Calculated properties

When AgCuCr2Se4 [Cm, monoclinic] (+1% (001) biaxial strain) is calculated with DFT (PBE), the magnetic moment per atom is 0.75 Bohr magnetons per atom.
We ran DFT (PBE) on Co3Ni4Cu [P4mm, tetragonal] (under uniaxial strain of -2% in the [100] direction) and found that its magnetic moment per atom is 0.92 Bohr magnetons per atom.
When Mn2Sb2O5 [P-3m1] is calculated with MS2, the magnetic moment per atom is 1.11 Bohr magnetons per atom.
We ran PBE+U on Ba3MnGe5O14 [P321, trigonal] and found that its magnetic moment per atom is 0.22 Bohr magnetons per atom.